CCHCHCHCHC(ads) on Ru(0001)
functional: optB88-vdW//rev-vdW-DF2
remark: the same calculation in rev-vdW-DF2 missed its lab check
E_f (vs. CH4(g), H2(g)): 5.12 eV